Computed values

1. C14 Mn2Nb: BLYP μ_spin(Nb) 0.03 μ_B, μ_spin(Mn) 1.07 μ_B
2. C14 Laves phase Fe2Nb (space group P63/mmc): vdW-DF3-opt2 μ_spin(Nb) 0.10 μ_B, μ_spin(Fe) 1.05 μ_B
3. A15 AlNb3: revPBE μ_spin(Nb) 0.00 μ_B
4. C15 Co2Nb: BEEF-vdW μ_spin(Nb) 0.05 μ_B, μ_spin(Co) 0.41 μ_B